First-principles data

Q: What does HISS give for a (110)-oriented surface of Sn2SrSe3 (Pmc21, orthorhombic) (11.3 Å film)?
A: The VBM depth below vacuum is 4.57 eV.

Task: estimate the HSE result for Te_I in a sheet of PtLaI (1 in 8) (remark: doubtful).
Answer: E_vac − E_CBM 4.75 eV

Task: estimate the PET-OMat-S (machine-learned potential) result for a (001)-oriented surface of WTa2 (I4/mmm, tetragonal) (9.8 Å film).
Answer: surface energy γ 2.70 J/m^2

Task: estimate the r2SCAN+rVV10 result for Co7Ti (Fm-3m, cubic) (remark: doubtful).
Answer: DOS near E_F (about ±0.4 eV) 0.649 states/eV per atom, spin polarization near the Fermi level -60.83 % and maximum local spin moment 2.023 μ_B